Calculated properties

CsCl-type MnPd, +2% biaxial strain in the (110) plane, other dimensions held; mBEEF (remark: not the ground state); magnetic moment: 2.34 μB per atom
tetragonal Co2 Rh1 Ti3 (P4/mmm, #123); PBEsol (remark: doubtful); magnetic moment: 0.16 μB per atom
Fe4PtNi (Cmmm); HSE06; magnetic moment: 2.27 μB per atom
FeRuIr6 (Cmmm); LDA (remark: not the ground state); magnetic moment: 0.20 μB per atom